Calculated properties

1. LiTiO2 (space group Fd-3m): r²SCAN volume-normalized absorption cross-section of a small spherical particle in water, averaged over λ = 700–1350 nm 22.7 μm² per μm³, volume-normalized absorption cross-section of a small spherical particle in water, averaged over λ = 400–700 nm 15.0 μm² per μm³